a free-standing (0001) film of 6 cation layers cut from wurtzite (P63mc) GaN, 2×2 cell, with 3 × (Cl⁻ added on the positive face and H⁺ added on the negative face) per 35 Å² cell; one-shot HSE06 on r2SCAN+rVV10 orbitals and geometries (remark: not checked against measurements; sensitive to the arrangement of H; the k-mesh can miss a band edge); ionisation energy (polarization's positive face): 8.50 eV; ionisation energy (polarization's negative face): 4.80 eV; electron affinity (polarization's positive face): 5.27 eV; electron affinity (polarization's negative face): 1.57 eV; calculated band gap (counting any surface states): 3.24 eV
(3NH₂ + NH₃)/AlN(0001) with one adsorbate on each top-layer Al, Cl atom (in Cl3Si; bonded to Si; one of 3 alike) of reacted SiCl4 (split into Cl3H2NSi (with NH2 from the slab, with no bond to the surface) and Cl (on Al)), coverage 1.00 per nm²; HSE06 ΔSCF on r2SCAN+rVV10 geometries (remark: not checked against measurements; the slab has an unscreened polarization field; other products may be lower); core-level Cl 2p3/2 binding-energy shift (relative to Cl bonded to Si in gaseous SiCl4): -1.98 eV
gas-phase ligand exchange between Rh(CH₂CHCH₂)₃ and SiH₃N(CH₃)₂ to give Rh(CH₂CHCH₂)₂(N(CH₃)₂) and SiH₃CH₂CHCH₂; transition-state theory with Eckart tunneling on PW6B95-D3(BJ)//ωB97X-D3(BJ) (remark: not checked against measurements); log10 of the rate constant in cm³ molecule⁻¹ s⁻¹ (100 °C, high-pressure limit): -33.8; log10 of the rate constant in cm³ molecule⁻¹ s⁻¹ (200 °C, high-pressure limit): -30.4; log10 of the rate constant in cm³ molecule⁻¹ s⁻¹ (300 °C, high-pressure limit): -28.1; log10 of the rate constant in cm³ molecule⁻¹ s⁻¹ (400 °C, high-pressure limit): -26.4
bare (100) face of TiN, Ru atom (in C5H5Ru; bonded to 5 C, and to N of the surface) of the adsorbed product of the step RuCp2 → Ru(C5H5)* + C5H5*, coverage 0.86 per nm²; PBEsol ΔSCF on r2SCAN+rVV10 geometries (remark: not checked against measurements; the product may have lower forms; less sure for a transition metal in a compound); core-level Ru 3d5/2 binding-energy shift (relative to Ru bonded to 10 C in gaseous RuCp2, after adding the adsorbate-free surface's work function): -3.31 eV
the aqueous half-reaction [Cr(OH)(H2O)5]²⁺ + H⁺ + e⁻ ⇌ [Cr(H2O)6]²⁺; PBE0-D3(BJ)/SMD//B3LYP-D4 with no outer waters (remark: the same calculation in ωB97M-V/SMD missed its lab check; the method's mean absolute error on like measurements is 0.38 V); standard reduction potential vs SHE: 0.18 V
amorphous Si₃N₄ surface with 4.3 NH₂ nm⁻² and 4.3 NH nm⁻², reaction Ru(tmm)(CO)3 → Ru(tmm)(CO)2* + CO (Ru(tmm)(CO)3 = tricarbonyl(trimethylenemethane)ruthenium) at a full inhibitor layer of HCOOH (bound by HCOOH + NH2* → CHO2* + NH3; 4.3 per nm²), less one molecule per cell,, 1.16 nm² cell; ωB97M-V//r2SCAN+rVV10 (remark: not checked against measurements; its edge-sharing tetrahedra may be unusually reactive; one patch of a glass that a learned potential made; the slab has a lower form); reaction energy (from the separated reactants to the adsorbed products): 0.25 eV
Si(nPr)Cl3 adsorbed on Ru(0001), with a quarter layer of O in hcp hollows (2×2), coverage 0.99 per nm², intact; rev-vdW-DF2 (remark: at best metastable, as a reacted form is lower in r2SCAN+rVV10); shortest bond from adsorbate Cl to surface Ru: 2.62 Å
gas-phase dissociation SiMe(OSiH3) → Si(OSiH3) + CH3; CCSD(T)//ωB97X-D3(BJ) (remark: not checked against measurements); bond dissociation energy at 0 K: 3.15 eV
*NH₃ → *NH₂ + *H on Mo(110) predosed with oxygen to 10.7 atoms nm⁻², 1.12 nm² cell; harmonic transition-state theory on optB88-vdW//rev-vdW-DF2 (remark: the same calculation in rev-vdW-DF2 missed its lab check on clean surfaces' barriers; the layer has a lower arrangement that the search missed; the barrier may be too high, as the path starts above the reactants' lowest state; any barrier to entering the layer is left out); log10 of the reaction probability per collision from the gas (300 °C, if the layer doesn't block it): -2.2
amorphous In-Zn oxide (In:Zn = 1:3), Zn atom (with a share of the trapped electrons; neighbours O at 2.01, 2.05 and 2.05 Å; nearest metal Zn at 2.45 Å; 4.82 Å from the defect) at interstitial H (charge -1; as a hydroxyl; nearest metals Zn at 2.3 Å, Zn at 2.5 Å, Zn at 2.6 Å, In at 2.7 Å and Zn at 3.0 Å); r2SCAN (remark: a learned potential made the glass; it may ionize in a larger cell; metals trap two of the electrons, and in HSE06 such forms are almost never as stable as charge +1); gain of s electrons in the atom's sphere (relative to the same atom without the defect): 0.10
4H-SiC (P63mc), O on C's site next to Si on C's site, 4H polytype, charge 0, C1 symmetry; r2SCAN; mean distance from O to 2 Si neighbours (for the defect's O): 1.666 Å; net spin moment: 0 μB
α-Al₂O₃, (N_O + N_O) complex, charge +2, spin 1, about C1 symmetry, nucleus: Al with 5 O at 1.85 to 1.97 Å and 1 N at 2.01 Å, 2.79 Å from the atom with the most spin; HSE06 (remark: the isotropic part lacks core polarization); isotropic ²⁷Al hyperfine coupling a: 27.8 MHz; axial ²⁷Al hyperfine coupling b (A∥ = a + 2b): 4.16 MHz